Calculated properties

| Crystal | Symmetry | Case | Theory | Modulus of rigidity (Hill average) [GPa] | Hill Young's modulus EH [GPa] | Poisson's ratio from the Hill-averaged bulk and shear moduli | Longitudinal sound velocity vl (polycrystalline) [km s⁻¹] | Shear sound speed (polycrystalline) [km s⁻¹] | ΘD (elastic) [K] |
|---|---|---|---|---|---|---|---|---|---|
| AsGa₄P₂Sb | #38 | same cell size and shape as In₄P₂AsSb | DFT (PBE) | 26.08 | 51.40 | -0.015 | 3.694 | 2.631 | 274.2 |